Calculated properties

1. Ni6AuGe2 (P-3m1): r2SCAN meta-GGA formation energy -0.15 eV per atom
2. Y6Ni3Rh3Bi4Sb2 (Pmm2): r2SCAN meta-GGA shear modulus 44 GPa, Young's modulus 114 GPa
3. GdAg7GaV7F48 (Cm): r2SCAN meta-GGA (remark: the magnetic order is undecided) largest atomic moment 6.87 μB, magnetisation 0.09 T, lead of parallel spins over the best other order 0.0 meV per magnetic atom
4. Mn2SnO6 (Pbcn): r2SCAN meta-GGA volume 9.9 Å³ per atom
5. Ag2Nb2WO8F2 (Aem2): r2SCAN+rVV10 calculated least direct gap 1.73 eV
6. Zr3GeO7 (C2/c), nitrogen substituting for oxygen: the study of a defect (r2SCAN+rVV10, against HSE06's band edges, with one trapped carrier's self-interaction removed) defect's formation energy in mid-gap, under the growth that favours it 1.35 eV
7. KW4N6 (P-6m2): a learned potential, on slabs that it relaxed and DFT didn't mean surface energy of the equilibrium shape, from slabs that a learned potential relaxed and DFT didn't 1.15 J/m², share of the equilibrium shape on its main form of face, from slabs that a learned potential relaxed and DFT didn't 48 %, flatness of the equilibrium shape, from slabs that a learned potential relaxed and DFT didn't 2.63, elongation of the equilibrium shape, from slabs that a learned potential relaxed and DFT didn't 1, sphericity of the equilibrium shape, from slabs that a learned potential relaxed and DFT didn't 0.81
8. ZnBeS2 (Pmc21): HSE06 hybrid DFT calculated least direct gap 4.55 eV
9. ZnNiIn4Al4F30 (P-1): HSE06 hybrid DFT calculated band gap 3.53 eV
10. Ni3Rh2 (Immm): r2SCAN meta-GGA formation energy 0.02 eV per atom
11. Cs2HfI4Br2 (Imm2), (110) surface: r2SCAN+rVV10 (remark: about 0.4 eV more on a face of like energy) semilocal electron affinity 3.20 eV, semilocal ionisation energy 5.67 eV
12. 4H-barium ruthenium trioxide (P63/mmc), double counting: following, kelvin: 600: r2SCAN+DMFT at 600 K, paramagnetic paramagnet's gap by DMFT 0.0 eV
13. Hf3SiO8 (I-42m): r2SCAN+rVV10 density 9.13 g/cm³, energy above competing phases 49 meV/atom, cohesive energy 7.61 eV/atom
14. BeGaAl2GeN5 (C2221): DD-RSH-CAM with spin-orbit coupling calculated band gap 5.11 eV
15. boric oxide (B2O3) (R-3): r2SCAN+rVV10 net magnetic moment 0.00 μB per atom
16. La4Cu2Ga2Si2BrF (R3m): r2SCAN+rVV10 volume 22.9 Å³ per atom